{"formula": "SiF3 adsorbed on Ru/Si-terminated CsCl-type RuSi(110) precovered with 3.1 Cl per nm²", "case": "0.97 nm² cell", "xc": "rev-vdW-DF2", "shortest bond from adsorbate Si to surface Ru [Å]": 2.39, "F-Si bond length within the adsorbate [Å]": 1.61}